Calculated properties

According to DFT-r2SCAN, Ce on Al's site in CuAu-ordered GaAlAs2 (P-4m2) (an ordered alloy) has a QTAIM charge of the Ce atom with the defect in the +1 charge state of 1.62 e and a QTAIM charge of the Ce atom with the defect in the 0 charge state of 1.60 e.